Simulation summary

crystal & symmetry & method & birefringence & refractive index (RI) \\
\hline
triclinic Y₂Zr₃O₉ & P-1 & r2SCAN, of the electrons alone, at long wavelengths & 0.043 & 2.129 \\